Simulation summary

## trigonal BaMg2As2(10-11) on a trigonal CuScS2(11-20) substrate
r²SCAN+rVV10 with HSE06 band edges results
valence band step from CuScS2 to BaMg2As2: 0.354 eV
conduction band step from CuScS2 to BaMg2As2: 0.0787 eV